{"formula": "ordered InP₀.₂₅As₀.₂₅Sb₀.₅", "sg": "No. 25", "case": "at p = 3 GPa", "xc": "HSE06 hybrid DFT", "calculated band gap [eV]": 0.59}
{"formula": "HfAl₂ZnN₄", "sg": "No. 121", "xc": "HSE06 hybrid DFT", "calculated band gap [eV]": 3.71}